Calculated properties

| compound | space group | theory | result |
|---|---|---|---|
| TiGeSi | Cmcm | r2SCAN+rVV10 | V/N 15.0 Å^3/atom |
| Cs2Tl4Se3 | P-1 | r2SCAN+rVV10 | total magnetic moment per atom 0.00 μB/atom |
| LaPd3Al2 | P6/mmm | r2SCAN meta-GGA | total magnetic moment per atom 0.00 μB/atom |
| Na2BeP | P4/nmm | r2SCAN meta-GGA | total magnetic moment per atom 0.00 μB/atom |
| KIn3S4 | R-3m | HSE06 hybrid DFT | theoretical energy gap 1.39 eV |
| FeRh2S4 | Fd-3m | r2SCAN meta-GGA | ρ_calc 5.38 g cm⁻³; cohesive energy (E_coh) 4.50 eV per atom |
| Rb2Li3AlS4 | C222 | DFT (PBE) | formation enthalpy -1.36 eV per atom |
| Al4HfO8 | C2/m | HSE06 hybrid DFT | formation enthalpy -3.21 eV per atom |
| CsTcH8 | Cc | r2SCAN meta-GGA | ρ_calc 3.46 g cm⁻³; cohesive energy (E_coh) 2.69 eV per atom |
| SrCaCuH6 | P4/nmm | r2SCAN meta-GGA | V/N 10.5 Å^3/atom |
| Na3AgO2 | Ibam | HSE06 hybrid DFT | theoretical smallest valence-to-conduction band separation at the same k-point 2.50 eV |
| LiCrVO4F | P-1 | PBE+U | V/N 12.1 Å^3/atom |